First-principles data

1. Zr2NbC3 (zirconium niobium carbide) (No. 194), (10-10) slab: PBEsol work function Φ 3.70 eV
2. Ta2Nb4PtAl intermetallic (No. 47), (112) slab: r²SCAN work function Φ 4.05 eV
3. Ta2Ru4ZnSn (P4/mmm), (112) surface: r²SCAN work function Φ 4.53 eV
4. CaYHf2N4 (calcium yttrium hafnium nitride) (No. 10), (111) slab: r²SCAN work function Φ 1.76 eV